a Si dangling bond (backed by three O) with added CH3 near the interface of SiO2 on Si0.75Ge0.25(110) strained to Si, 4.3 Å into the amorphous SiO2 from interface 2 by r2SCAN meta-GGA (remark: one site in one model; this method missed its lab check) -> relaxed C-H bond length, charge 0 1.087 angstrom, harmonic C-H bond-stretching frequency, q = 0 3134 cm^-1, anharmonic ν(C-H), q = 0 3021 cm^-1, harmonic ν(C-D) at q = 0 2301 cm^-1, anharmonic stretch wavenumber of the C-D bond, charge 0 2239 cm^-1